fluorinated monoclinic HfO₂(-111) surface at a F coverage of 18.3 nm⁻², reaction Hf(OiPr)3* + F* → Hf vacancy + HfF(OiPr)3(g) at a top Hf atom (originally bonded to 6 F; already out on the surface, 6.3 Å from its lattice site), rebuilt surface, 1.31 nm² simulation cell | ωB97M-V//r²SCAN+rVV10 (remark: not checked against measurements; includes a rearrangement of the surface; the surface has many rebuilt forms, and lower ones may exist; the surface is metastable, as it has a lower form) | desorption energy of the etch product 3.79 eV
GaF3(01-12) at its fivefold site, reaction Ga(SCH3)* + 2 F* → Ga vacancy + GaF2(SCH3)(g) at a top Ga atom (originally bonded to 5 F), 2.01 nm² cell | ωB97M-V//r²SCAN+rVV10 (remark: not checked against measurements) | desorption energy of the etch product 4.51 eV